First-principles data

the reaction CH2OH* → CH2* + OH* on Si-terminated Mo3Si(110)
functional: rev-vdW-DF2
remark: this method missed its lab check
Ea from the adsorbed reactant: 0.50 eV

isolated Cu adatom on Ta(110) with 25% Zr in the top layer
functional: PBEsol
remark: not checked against measurements; the added element's arrangement is assumed
Ea for hopping along the fast-diffusion direction: 0.692 eV

W2 cluster on Cu(100), energetically best arrangement flat on the substrate
functional: r²SCAN+rVV10
shortest W-W bond length in the cluster: 2.17 angstrom
minimum distance to surface Cu atoms: 2.50 angstrom
cluster net charge from Bader analysis: 0.43 e
net spin magnetization of the cluster by Hirshfeld partitioning: 0.0 Bohr magnetons
adhesion energy relative to the free cluster frozen in its supported geometry (positive = bound): 6.34 eV

Ca–Ag pair (neutral atoms, isolated), lowest electronic state found, interaction energy divided by the bare nuclear Coulomb repulsion
functional: scalar-relativistic r²SCAN
remark: not checked against measurements
screening function at an interatomic distance of 2 Å: 0.000132
screening function at an interatomic distance of 2.2 Å: -8.06e-05
screening function at an interatomic distance of 2.4 Å: -0.000208

reaction GaH(NH2)2(g) + e⁻ → Ga(NH2)2(g) + H⁻(g)
functional: PBE0-D3(BJ)//ωB97X-D3(BJ)
remark: not checked against measurements
thermodynamic threshold (T = 0 K): 2.82 eV

zirconium disilicide in Cmcm, orthorhombic, hydrogen displaced off-center from the silicon lattice site, 4c Si position, closest atom Si at 2.60 Å
functional: r2SCAN
remark: not checked against measurements
relative formation energy of H (most stable site = 0) under extreme Zr-rich conditions, at which a native defect forms at no energy cost: 0.54 eV
relative formation energy of H (most stable site = 0) under extreme Si-rich conditions, at which a native defect forms at no energy cost: 1.65 eV
defect formation energy relative to the lowest-energy H site, with chemical potentials halfway between their extremes: 0.54 eV

InGaZnO4 (amorphous, low density, 5.24 g/cm³), O atom (bonded to 1 In, 1 Ga and 1 Zn; to 1 In, 1 Ga and 2 Zn without the defect; 2.91 Å from the defect) at an O vacancy holding one H (charge +1; as H on metal; the missing O was bonded to 2 Ga and 2 Zn; nearest metals Ga at 1.8 Å, Ga at 1.9 Å, Zn at 2.6 Å, Zn at 3.3 Å and Zn at 3.6 Å)
functional: HSE06 on r²SCAN geometries
remark: such values missed their lab check; a learned potential made the glass
C_Q(¹⁷O): 4.13 MHz

amorphous In-Ga-Zn oxide (In:Ga:Zn = 2:1:1), O atom (bonded to 2 In and 1 Ga; to 3 In and 1 Ga without the defect; 3.20 Å from the defect) at interstitial H (charge -1; as a hydroxyl; nearest metals Ga at 2.5 Å, Ga at 2.6 Å, In at 2.8 Å, Ga at 3.1 Å and Ga at 3.1 Å)
functional: r2SCAN
remark: such values missed their lab check; a learned potential made the glass; it may ionize in a larger cell; metals trap two of the electrons, and in HSE06 such forms are almost never as stable as charge +1; includes a lasting rearrangement of the glass
C_Q(¹⁷O): 3.46 MHz
quadrupolar asymmetry parameter ηQ: 0.86